Computed values

C₁₁H₁₁NO₂ (space group P2₁, #4) / r2SCAN+rVV10 / elastic stiffness constant C46: -1.5 GPa
triclinic Rb2Cr2O7 (space group P-1) / r²SCAN / electron effective mass mn* (density of states): 17 m_0 / effective DOS Nc (T = 300 K): 1.7e+21 cm⁻³ / energy difference between the first and second conduction bands: 0.00 eV / density-of-states mass md* for holes: 21 m_0 / effective valence band density of states (300 K): 2.3e+21 cm⁻³ / VB1–VB2 splitting: 0.04 eV
barium copper silicide (BaCuSi₃) (space group I4mm, #107) / r²SCAN / shortest Cu–Si distance: 2.44 Å / NN Si–Si separation: 2.55 Å / shortest Ba–Si distance: 3.32 Å
RbMnFeCl5 (space group C2/c) / r2SCAN+U+rVV10 / maximum integrated spin magnetization within an atomic sphere: 4.43 Bohr magnetons / energy difference E_non-AM − EAM between the most stable non-altermagnetic and altermagnetic orders: -6.0 meV per magnetic atom
yttrium selenide (Y₄Se₃) (space group R3̄m, #166) / r2SCAN+rVV10 (remark: metallic, and in good metals electrons carry most of the heat) / K/μ: 2.04 / longitudinal sound velocity vL: 4.68 km s⁻¹ / transverse sound velocity: 2.55 km s⁻¹ / average speed of sound: 2.84 km s⁻¹ / Debye temperature: 287 K / lower limit of lattice thermal conductivity: 0.63 W/m-K
hafnium titanium nitride (Hf₂TiN₂) (space group Pnma, #62) / r²SCAN / real permittivity ε′ at 633 nm: -3.2 / optical dielectric constant (imaginary part, 633 nm): 18
FrIF₄ (space group I4/mcm, #140) / r²SCAN / CBM effective mass: 0.98 m_0
Tl3La3US8 (space group R-3m) / r2SCAN+rVV10 shifted to the HSE06 gap / RI (long-wavelength limit): 2.29 / ion-clamped dielectric constant: 5.22 / index of refraction at 589 nm: 2.38 / long-wavelength birefringence: 0.049 / birefringence at 589 nm: 0.068 / direct absorption onset at α = 1 μm⁻¹: 2.59 eV
thallium chromium uranium sulfide (Tl₂CrUS₄) (space group P2/m, #10) / r²SCAN / net spin moment: 0.75 μB per atom
calcium palladium scandium oxide (Ca₂PdScO₆) (space group P2₁/c, #14) / r²SCAN / average Bader volume of Ca: 11.5 Å³ / average Bader volume of Pd: 10.2 Å³ / average Bader volume of Sc: 8.1 Å³ / average Bader volume of O: 12.9 Å³
Ag₂AuGeSe₄ (space group I4̄, #82) / r2SCAN+rVV10 / imaginary part of the dielectric constant due to interband transitions at 3 eV: 4.8 / imaginary part of the dielectric constant due to interband transitions at 5 eV: 6.6
iridium gold boride (Ir₂AuB₂) (space group I4/mmm, #139) / r²SCAN / formation energy per atom: -0.16 eV atom⁻¹